{"compound": "amorphous Al2O3 with 7.2 OH per nm²", "system": "tricarbonyl(trimethylenemethane)ruthenium adsorbed, 1.11 nm² cell", "method": "rev-vdW-DF2//r2SCAN+rVV10", "remark": "not checked against measurements; one patch of a glass that a learned potential made; the slab has a lower form", "non-dissociative adsorption energy (negative if bound) [eV]": -0.67}
{"compound": "clean copper (111) surface", "system": "tetrakis(dimethylamido)hafnium adsorbed on a full inhibitor layer of 1,2,4-triazole (bound by triazole → C2H2N3* + ½ H2; 5.4 per nm²), less one molecule per cell,, surface cell area 1.48 nm²", "method": "rev-vdW-DF2//r2SCAN+rVV10", "remark": "not checked against measurements; a better pose may have been missed; the inhibitors move aside, over an unknown barrier", "non-dissociative adsorption energy (negative if bound) [eV]": -1.24}
{"compound": "bare Mo(110)", "system": "MoCl5 adsorbed on a full inhibitor layer of N,N-dimethylaniline (bound by PhNMe2 → C8H10N* + ½ H2; 2.0 per nm²), less one molecule per cell,, 1.54 nm² cell", "method": "rev-vdW-DF2//r2SCAN+rVV10", "remark": "not checked against measurements", "non-dissociative adsorption energy (negative if bound) [eV]": -6.14}
{"compound": "bare Ru(0001)", "system": "AlCl3 adsorbed, 1.01 nm² cell", "method": "optB88-vdW//r2SCAN+rVV10", "remark": "not checked against measurements", "non-dissociative adsorption energy (negative if bound) [eV]": -2.25}
{"compound": "a-HfO2 with an OH site density of 6.7 sites/nm²", "system": "HfCl4 adsorbed on a full inhibitor layer of ethanol (bound by EtOH + OH* → C2H5O* + H2O; 5.9 per nm²), less one molecule per cell,, surface cell area 1.19 nm²", "method": "rev-vdW-DF2//r2SCAN+rVV10", "remark": "not checked against measurements; it binds more strongly between the inhibitors; one patch of a glass that a learned potential made", "non-dissociative adsorption energy (negative if bound) [eV]": -0.52}
{"compound": "methylated a-SiO2 (SiOCH model) with 2.8 Si-CH3 and 1.4 OH per nm²", "system": "thiophene adsorbed, surface cell area 1.45 nm²", "method": "r2SCAN+rVV10", "remark": "not checked against measurements; one patch of a glass that a learned potential made; the slab may have a lower form", "non-dissociative adsorption energy (negative if bound) [eV]": -0.56}
{"compound": "a-Si3N4 slab terminated by NH2 (4.3 nm⁻²) and NH (4.3 nm⁻²)", "system": "tetrakis(ethylmethylamido)hafnium adsorbed on a full inhibitor layer of acetic acid (bound by AcOH + NH2* → C2H3O2* + NH3; 4.3 per nm²), surface cell area 1.16 nm²", "method": "ωB97M-V//r2SCAN+rVV10", "remark": "not checked against measurements; crowded by its periodic images; one patch of a glass that a learned potential made; the slab has a lower form", "non-dissociative adsorption energy (negative if bound) [eV]": -1.12}
{"compound": "TiN(111) slab with NH groups filling all the positions that would continue the N sublattice", "system": "HfCl4 adsorbed, surface cell area 0.93 nm²", "method": "RPBE//r2SCAN+rVV10", "remark": "not checked against measurements", "non-dissociative adsorption energy (negative if bound) [eV]": 0.37}
{"compound": "bare W(110)", "system": "bis(tert-butylimido)bis(dimethylamido)molybdenum adsorbed on a full inhibitor layer of butylphosphonic acid (bound by BuPO3H2 → PC4H10O3* + ½ H2; 5.4 per nm²), less one molecule per cell,, 1.48 nm² cell", "method": "rev-vdW-DF2//r2SCAN+rVV10", "remark": "not checked against measurements; the reference layer relaxed to a lower form", "non-dissociative adsorption energy (negative if bound) [eV]": -0.60}